Computed values

r2SCAN gives Eu2GeS4 (P21) a density of 4.65 g/cm³, an energy above competing phases of 48 meV/atom and a cohesive energy of 4.41 eV/atom. When it is measured, the density is 4.889 g/cm³ (α, monoclinic, 298 K, calculated from X-ray cell).

r2SCAN predicts that Na2Zn3O4 (C2/m) has a density of 4.56 g/cm³, an energy above competing phases of 8 meV/atom and a cohesive energy of 3.58 eV/atom.

r2SCAN predicts that LiCu(BF4)F2 (C2/m) has a density of 2.58 g/cm³, an energy above competing phases of 46 meV/atom and a cohesive energy of 4.56 eV/atom.

r2SCAN gives Ca2OsSi2 (Immm) a density of 5.42 g/cm³, an energy above competing phases of 68 meV/atom, a cohesive energy of 4.84 eV/atom and a states at Fermi level of 0.61 per eV per atom.

PBEsol gives CaFe2P2 (I4/mmm) a density of 5.13 g/cm³ and a states at Fermi level of 0.38 per eV per atom.

r2SCAN+U+rVV10 gives rocksalt rubidium fluoride (Fm-3m) a density of 3.98 g/cm³. In the lab, it shows a density of 3.843 g/cm³ (rock salt, 300 K, X-ray density).

r2SCAN gives CoNiBe6 (P4/mmm) a density of 4.28 g/cm³, an energy above competing phases of 61 meV/atom, a cohesive energy of 4.22 eV/atom and a states at Fermi level of 0.29 per eV per atom.

r2SCAN gives YScMn4 (F-43m) a density of 5.19 g/cm³, an energy above competing phases of 8 meV/atom, a cohesive energy of 3.61 eV/atom and a states at Fermi level of 0.63 per eV per atom.

r2SCAN predicts that titanium(III) oxide (Ti2O3) (C2/m) has a density of 4.54 g/cm³, an energy above competing phases of 54 meV/atom, a cohesive energy of 6.69 eV/atom and a states at Fermi level of 0.41 per eV per atom. In experiments on Ti2O3 (R-3c), the density is 4.53 g/cm³ (298 K) and the cohesive energy is 6.641 eV per atom (heats of formation).

r2SCAN+rVV10 gives GeSbI2 (P-3m1) a density of 5.25 g/cm³, an energy above competing phases of 38 meV/atom and a cohesive energy of 2.65 eV/atom.

PBE gives EuIn (Pm-3m) a density of 7.18 g/cm³, an energy above competing phases of -55 meV/atom, a cohesive energy of 2.62 eV/atom and a states at Fermi level of 1.11 per eV per atom.

r2SCAN predicts that Li2ZnO2 (Fdd2) has a density of 3.79 g/cm³ and a cohesive energy of 3.89 eV/atom.